C8H20Cl2N2O3Pt in P-1, No. 2 by r2SCAN+rVV10 → d_NN(H–O) 0.97 Å, d_NN(N–H) 1.04 Å, d_NN(H–C) 1.08 Å, d_NN(C–O) 1.24 Å, d_NN(N–C) 1.47 Å, d_NN(Pt–O) 1.98 Å
KIn2AlCl6 in P-3m1 by r2SCAN+rVV10 → In quadrupolar coupling constant C_Q (absolute value) 58.1 MHz, frequency of the uppermost In NQR line 9.68 MHz, zz component of the Al electric-field-gradient tensor in its principal axis system 0.023 ×10²¹ V/m², η_Q(Al) 0.00, Al quadrupolar coupling constant C_Q (absolute value) 0.083 MHz, frequency of the uppermost Al NQR line 0.025 MHz
C11H18N2O2 in P-1, No. 2 by r2SCAN+rVV10 → elastic tensor component C44 4.7 GPa, elastic tensor component C55 11.1 GPa, elastic tensor component C66 6.1 GPa, elastic tensor component C14 -1.6 GPa, elastic tensor component C15 0.1 GPa, elastic tensor component C16 -1.3 GPa
TaSi in P213 by r²SCAN → number of 5d electrons per tantalum atom in filled states 4.2, occupied Ta 5d band center relative to the Fermi level -2.58 eV, number of 3p electrons per silicon atom in filled states 2.8, occupied Si 3p band center relative to the Fermi level -3.46 eV
BaCuVS3 in Cmcm by r²SCAN → d ln μ/d ln V of the magnetic moment μ 0.48, B 69.1 GPa
TaMnPt14 in P4/mmm, No. 123 by r²SCAN → net magnetization 0.00 μB/atom
RbAu2PS4 in I222 by r2SCAN+rVV10 → mean Bader basin volume V_Bader of Rb 27.7 Å³, mean Bader basin volume V_Bader of Au 27.2 Å³, mean Bader basin volume V_Bader of P 10.9 Å³, mean Bader basin volume V_Bader of S 26.8 Å³
Rh2CuZn in C2/m, No. 12 by r²SCAN → zz component of the Rh electric-field-gradient tensor in its principal axis system -5.49 ×10²¹ V/m², η_Q(Rh) 0.00, zz component of the Cu electric-field-gradient tensor in its principal axis system -2.80 ×10²¹ V/m², η_Q(Cu) 0.47, Cu quadrupolar coupling constant C_Q (absolute value) 14.9 MHz, frequency of the uppermost Cu NQR line 7.71 MHz
NH4AlCl4 in I4_1/a, No. 88 by r2SCAN+rVV10 → computed bandgap energy 5.90 eV
BaMn2Fe4O11 in Cc, No. 9 by r2SCAN+U → mean Bader basin volume V_Bader of Ba 21.0 Å³, mean Bader basin volume V_Bader of Mn 6.7 Å³, mean Bader basin volume V_Bader of Fe 8.0 Å³, mean Bader basin volume V_Bader of O 11.8 Å³
Ba4BiAsO in Cmcm by r2SCAN+rVV10 shifted to the HSE06 gap → computed absorption onset energy minus bandgap 0.04 eV, threshold energy for direct absorption of 10 per micrometer 2.07 eV, direct absorption coefficient at 589 nm 11 per μm, ideal solar cell efficiency η (thickness L = 0.5 μm, direct absorption) 31.3 %
CsGaCrF6 in Imma, No. 74 by r2SCAN+U → VBM offset between the two spin channels 5.21 eV, spin splitting between the conduction band edges 0.59 eV
ordered ZrGe0.25Si0.75 in Pm, No. 6 by r²SCAN → plasma frequency 2.61 eV, rms band velocity at the Fermi level 4.82 ×10⁵ m/s, ρλ 35.9 ×10⁻¹⁶ Ω m², ω_p,min 2.56 eV, maximum plasma frequency 2.66 eV, best-axis ρλ 34.1 ×10⁻¹⁶ Ω m²
RbPoO2(OH) in P-1, No. 2 by r²SCAN → density of states effective mass for electrons 1.2 mₑ, N_c at room temperature 3.2e+19 cm^-3, CB1–CB2 separation 0.71 eV, effective hole mass 2.3 mₑ, effective hole mass for density of states calculations 3.0 mₑ, effective density of states at the valence band edge at room temperature 1.3e+20 cm^-3
Fr2FeF6 in I4/mmm, No. 139 by r2SCAN+U → in-plane electron effective mass m*_ab 11 mₑ, electron effective mass m_e* along the c direction 8.2 mₑ
Rb2BaMgBr6 in P2_1/c, No. 14 by r2SCAN+rVV10 → d_NN(Mg–Br) 2.67 Å, d_NN(Ba–Br) 3.15 Å, d_NN(Rb–Br) 3.40 Å